Simulation summary

monoclinic ordered GeSe0.8Te0.2 (C2/m), at 2 GPa
functional: LAK
calculated smallest direct gap: 0.388 eV

orthorhombic CdIn2Se4 (cadmium indium selenide) (Aem2)
functional: MACE-MPA-0 (machine-learned potential)
volume: 30.6 Å³/atom